Cu$_{4}$TiTe$_{4}$ (I$\bar{4}$2m, tetragonal) was studied in DFT-r2SCAN, where its strong-absorption onset (α = 10 μm⁻¹) equals 1.507 eV, its reflectance R at λ = 589 nm equals 46.14 %, its refractive index at 589 nm equals 3.623, its optical constant k at λ = 589 nm equals 2.353, its refractive index at 193 nm equals 1.750 and its optical constant k at λ = 193 nm equals 1.604. MgGa$_{2}$GeN$_{4}$ (Pmm2, orthorhombic) was studied in TASK, where its strong-absorption onset (α = 10 μm⁻¹) equals 4.510 eV, its reflectance R at λ = 589 nm equals 14.30 %, its refractive index at 589 nm equals 2.216, its optical constant k at λ = 589 nm equals 0.006, its refractive index at 193 nm equals 2.642 and its optical constant k at λ = 193 nm equals 0.581.